Simulation summary

When lone cesium atom on a free-standing one-layer 1T-PtS<sub>2</sub> membrane with two S vacancies, one in each face and as near each other as possible is calculated with r²SCAN+rVV10 (remark: this method missed its lab check; the empty opening is metastable), the binding energy (at its deepest site, against the free atom, positive if bound) is 3.70 eV, the energy relative to the free atom (at the transition state for passing through) is 1.15 eV, the energy relative to bulk Cs (at its deepest site) is -2.92 eV, the energy relative to bulk Cs (at the transition state for passing through) is 1.92 eV, the energy relative to an adatom on the pristine sheet (at its deepest site) is -1.26 eV and the energy relative to an adatom on the pristine sheet (at the transition state for passing through) is 3.58 eV.
We ran LAK on r²SCAN geometries on cubic In<sub>2</sub>O<sub>3</sub> (space group Ia-3) in which Nb replaces 1.56% of the In atoms (4.8×10²⁰ cm⁻³) (periodic array of neutral dopants, site beside 6 O, at the undoped r2SCAN lattice, site symmetry 2, no spin-orbit coupling) (remark: not checked against measurements) and found that its Fermi level above the conduction band edge (undoped host with as many electrons in jellium) is 1.174 eV.
We ran ωB97M-V//ωB97X-D3(BJ) on the gas-phase dissociative ionization e⁻ + P(NHMe)3 → P(NHMe)2⁺ + NHMe + 2 e⁻ (remark: not checked against measurements) and found that its thermochemical threshold energy at 0 K is 8.76 eV.
When a single Na adatom on Al(111) is calculated with GGA-PBEsol (remark: the same calculation in r2SCAN+rVV10 missed its lab check on metal adatoms), the adsorption energy from the free atom (negative if bound) is -1.524 eV.
When Gd-for-Hf substitution at the (110)-plane 180° ferroelectric domain wall in o-phase (Pca2_1) HfO<sub>2</sub> (with the tetragonal pattern reversed and the polar layers in register, charge -1, defect at (0, 0, 0) of the non-polar parent's cell, one defect per 73 Å² of wall, wall moving with oxygen crossing the cation plane) is calculated with LDA on r²SCAN+rVV10 geometries (remark: not checked against measurements; depends on the cell's width; uncorrected for its images' field, which can attract the wall), the highest overall climb for the wall to pass the defect (easier direction) is 0.322 eV and the highest overall climb for the wall to pass the defect (harder direction) is 0.369 eV.
We ran HSE06 hybrid DFT on Fe_Ga with added H near the a-HfO<sub>2</sub>/a-InGaZnO<sub>4</sub> interface (2.9 Å into the amorphous InGaZnO4 from interface 1) (remark: one site in one model; not checked against measurements) and found that its binding energy (positive if bound) relative to interstitial H 5.8 Å into the amorphous InGaZnO4 (Fermi level at the VBM of amorphous InGaZnO4) is -0.55 eV, its binding energy (positive if bound) relative to interstitial H 5.8 Å into the amorphous InGaZnO4 (Fermi level at mid-gap of amorphous InGaZnO4) is -0.01 eV and its binding energy (positive if bound) relative to interstitial H 5.8 Å into the amorphous InGaZnO4 (Fermi level at the CBM of amorphous InGaZnO4) is -0.01 eV.
We ran RPBE on r²SCAN geometries on dissolved Co in Mo3Si (Pm-3n) (rich limits set by the pure elements or spontaneous vacancies, ignoring other compounds) (remark: not checked against measurements) and found that its equilibrium activation energy of diffusion as an interstitial, from its most stable site (Mo-rich) is 4.81 eV and its equilibrium activation energy of diffusion as an interstitial, from its most stable site (Si-rich) is 4.37 eV.
When an O atom (bonded to 4 Zn; 3.68 Å from the defect) at an O vacancy (charge +2; the missing O was bonded to 1 Ga and 3 Zn; nearest metals Zn at 2.1 Å, Ga at 2.3 Å, Zn at 2.5 Å, Zn at 2.7 Å and Zn at 2.9 Å) in amorphous ternary oxide containing gallium and zinc in a mole ratio of 1 to 2 is calculated with HSE06 on r²SCAN geometries (remark: such values missed their lab check; a learned potential made the glass; includes a lasting rearrangement of the glass), the quadrupole coupling C_Q of ¹⁷O is 2.66 MHz.
When a Ge dangling bond (backed by two Ge and one Si) (charge 0; spin moment 1 μB; 0.5 Å into the Si0.25Ge0.75 from the interface; nearest its centre are Ge at 0.0 Å, Si at 2.4 Å and Ge at 2.5 Å) in a stack of relaxed Si<sub>0.25</sub>Ge<sub>0.75</sub>(001) capped with SiO<sub>2</sub> is calculated with PBEsol on HSE06 geometries (remark: atoms' shifts narrowly missed their lab check; one small model of the interface; the alloy is an ordered stand-in), the initial-state Ge 2p binding-energy shift caused by the defect (mean over 2 atoms 3.8 Å from the defect's centre) is -0.02 eV, the initial-state Si 2p binding-energy shift caused by the defect (one atom 3.9 Å from the defect's centre) is -0.02 eV, the initial-state Si 2p binding-energy shift caused by the defect (mean over 2 atoms 4.1 Å from the defect's centre) is -0.03 eV, the initial-state O 1s binding-energy shift caused by the defect (mean over 2 atoms 4.1 Å from the defect's centre) is -0.03 eV and the initial-state Ge 2p binding-energy shift caused by the defect (mean over 2 atoms 4.2 Å from the defect's centre) is -0.01 eV.
We ran transition-state theory on HSE06-D3(BJ)//r²SCAN+rVV10 with a ωB97M-V cluster correction on the reaction O-SiH3* + AcOH → O-SiH2(OAc)* + H2 (co-reactant's ligand exchange; following O-H* + SiH3(NiPr2) → O-SiH3* + HNiPr2; the grafted Si is bonded to one O of the surface) on α-cristobalite SiO2(101) with 4.9 single silanols per nm² (1.63 nm² cell) (remark: r2SCAN+rVV10 missed its lab check on barriers) and found that its log10 of the rate constant of crossing the barrier in s⁻¹ (from the adsorbed state, 300 °C) is 0.5 and its log10 of the rate constant of crossing the barrier in s⁻¹ (from the adsorbed state, 400 °C) is 2.1.
We ran transition-state theory with Eckart tunneling on PBE0-D3(BJ)//ωB97X-D3(BJ) (ωB97X-V for some structures) on the vapor-phase conversion of RuCl4 and Al(C2H5)3 into Ru(C2H5)Cl3 and Al(C2H5)2Cl by exchange of ligands (remark: not checked against measurements; a ground state's spin is unsure; part of the path wasn't followed, so the barrier may be higher; overstated, as the saddle lies below the reactants) and found that its log10 of the rate constant in cm³ molecule⁻¹ s⁻¹ (100 °C, high-pressure limit) is -10.6, its log10 of the rate constant in cm³ molecule⁻¹ s⁻¹ (200 °C, high-pressure limit) is -11.5, its log10 of the rate constant in cm³ molecule⁻¹ s⁻¹ (300 °C, high-pressure limit) is -12.1 and its log10 of the rate constant in cm³ molecule⁻¹ s⁻¹ (400 °C, high-pressure limit) is -12.5.
When gaseous YCl2(NMe2) (name: dichloro(dimethylamido)yttrium) is calculated with ωB97M-V//ωB97X-D3(BJ), the Y 5s share of the extra electron's orbital in the relaxed anion is 45 %, the Y 4d share of the extra electron's orbital in the relaxed anion is 28 %, the share of the extra electron's orbital in the relaxed anion that lies outside the free atoms' occupied shells is 24 % and the root-mean-square radius of the extra electron's orbital in the relaxed anion is 2.3 Å.
When a surface Cu atom (bonded to H and 9 Cu, and to Si of the adsorbate; level with the adsorbate-free surface's top heavy atom; one of 2 alike) beside intact adsorbed SiH3(NEt2) on bare Cu(111) (coverage 1.14 per nm²) is calculated with r²SCAN+rVV10, the bond length Cu-H is 1.63 Å, the shortest bond length Cu-Cu is 2.49 Å, the longest bond length Cu-Cu is 2.63 Å and the bond length Cu-Si (to the adsorbate) is 2.32 Å.
We ran optB88-vdW//rev-vdW-DF2 on the decomposition of Al(CH<sub>3</sub>)<sub>2</sub>Cl* to Al(CH<sub>3</sub>)<sub>2</sub>* + Cl* on the Al/Co termination of CoAl(110) in the presence of preadsorbed aluminum (14.3 atoms/nm²) (0.91 nm² cell) (remark: this method puts whole depositions too far uphill; it may split as it lands; an adsorbed state may be short-lived) and found that its reaction energy (each species adsorbed separately) is 0.17 eV.
When a complex of substitutional Ga and Ni at an interstitial site (Ga<sub>Si</sub>–Ni<sub>i</sub>) in diamond cubic Si (Fd-3m, no. 227) (charge 0, spin 1/2, about Cs symmetry) is calculated with DD-PBE0 on HSE06 geometries, the net spin on all the Ga atoms is 0.10 electrons, the net spin on all the Ni atoms is 0.25 electrons and the net spin on all the Si atoms is 0.65 electrons.
When boron diffusion along the Σ=5 (001) twist boundary of face-centred cubic Rh is calculated with r2SCAN meta-GGA (remark: this method missed its lab check), the energy of the substitutional B above the most stable state of B there is 1.15 eV.
We ran rev-vdW-DF2 on CHCN on the mixed aluminum/ruthenium-terminated RuAl (110) surface and found that its shortest bond from adsorbate C to surface Ru is 2.07 Å, its shortest bond from adsorbate C to surface Al is 2.19 Å, its shortest bond from adsorbate N to surface Ru is 1.98 Å, its shortest bond from adsorbate N to surface Al is 2.13 Å, its C-H bond length within the adsorbate is 1.10 Å and its C-C bond length within the adsorbate is 1.43 Å.
We ran r2SCAN meta-GGA on an O atom (bonded to 3 Ga; 3.92 Å from the defect) at interstitial H (charge +1; as a hydroxyl; nearest metals Ga at 2.3 Å, Ga at 2.4 Å, Ga at 2.7 Å, Ga at 2.9 Å and Ga at 3.0 Å) in amorphous ternary oxide containing gallium and zinc in a mole ratio of 5 to 1 (remark: not checked against measurements; a learned potential made the glass; without the cell's charged background, about 0.2 eV higher per unit of positive charge; with the core hole its sign may differ) and found that its initial-state O 1s binding-energy shift (relative to its element's mean in the defect-free film) is -0.11 eV and its initial-state O 1s binding-energy shift (relative to the same atom without the defect) is 0.03 eV.
When the reaction Ru(CH2CHCHCH2)(PhEt)* → Ru(CH2CHCHCH)(PhEt)* + H* on Ru(10-15) precovered with 11.8 H per nm² (1.69 nm² cell, PhEt: ethylbenzene) is calculated with RPBE//rev-vdW-DF2 (remark: the barrier may be too low, as DFT didn't follow the whole path), the energy of the transition state relative to the gas-phase reactant is 0.73 eV.
When the reaction Ge-Ge + HCl → Ge-Cl + H-Ge of one molecule with one Ge-Ge bond in non-crystalline GeSe (at one 2.6 Å bond picked for a low transition state, with the attacked Ge bonded to 3 Se and 1 Ge, and the leaving Ge to 2 Se and 1 Ge at angles of 92° and 93° to the bond) is calculated with rev-vdW-DF2 on r²SCAN+rVV10 geometries (remark: barely checked against measurements; a learned potential made the glass; probably about 0.2 eV too low, to judge by coupled cluster on molecules; the highest of 2 saddles; the attacked bond doesn't fully break), the transition-state energy (relative to the free gas and the empty glass) is 0.83 eV and the activation barrier (from the molecule's lowest state beside the bond) is 0.82 eV.
We ran r²SCAN with half a core hole on an O atom (neighbours Ga at 1.77 Å (which has 3 O), Zn at 1.96 Å (4 O), In at 2.19 Å (5 O); 3.48 Å from the defect) at an O vacancy (charge +2; the missing O was bonded to 1 Ga and 2 Zn; nearest metals Zn at 2.2 Å, Ga at 2.7 Å, Zn at 2.8 Å, Zn at 3.0 Å and Ga at 3.5 Å) in amorphous InGaZnO<sub>4</sub> cooled from the melt at 3 K/ps (1 eV broadening, energy scale calibrated to ZnO's measured peak) (remark: such values missed their lab check; a learned potential made the glass; includes a lasting rearrangement of the glass) and found that its onset of the O K-edge absorption (where the cross-section reaches 0.25 Mb) is 531.73 eV, its centroid of the O K-edge absorption (over 528 to 548 eV) is 538.79 eV, its peak energy of the O K-edge absorption (1st of 3 peaks) is 533.1 eV, its peak energy of the O K-edge absorption (2nd of 3 peaks) is 538.7 eV and its peak energy of the O K-edge absorption (3rd of 3 peaks) is 545.2 eV.
When rock-salt-structured CaO with Ca-site Sr substitution (1 in 16 f.u.) (stress-free, space group Im-3m) is calculated with r²SCAN+rVV10 (remark: not checked against measurements), the mean bond length of Ca is 2.396 Å, the shortest bond of Ca is 2.333 Å, the effective coordination number of Ca is 6, the largest displacement of Ca from its ideal site is 0.02 Å, the mean bond length of Sr is 2.469 Å and the shortest bond of Sr is 2.469 Å.
We ran rev-vdW-DF2 on r²SCAN+rVV10 geometries on one Mg atom on free-standing monolayer 1H-WSe2 with two neighbouring Se vacancies in the upper face (remark: the same calculation in r2SCAN+rVV10 missed its lab check) and found that its binding energy (at its deepest site, against the free atom, positive if bound) is 1.06 eV, its energy relative to the free atom (at the transition state for passing through) is 2.37 eV, its energy relative to an adatom on the pristine sheet (at its deepest site) is -0.81 eV and its energy relative to an adatom on the pristine sheet (at the transition state for passing through) is 2.63 eV.
When a free-standing (100) film of 8 cation layers cut from tetragonal (P42/nmc) Hf0.5Zr0.5O2 (indexed on a 3.6 × 3.6 × 5.2 Å cell, Hf and Zr in alternate planes, with 3 × (O added as a peroxide) on each face per 37 Å² cell) is calculated with r²SCAN+rVV10 (remark: not checked against measurements; it may have no barrier to the lower form; only metastable), the mean bond length in cation layer 7 (counted from the face with the higher vacuum level) is 2.139 Å and the mean bond length in cation layer 8 (counted from the face with the higher vacuum level) is 2.145 Å.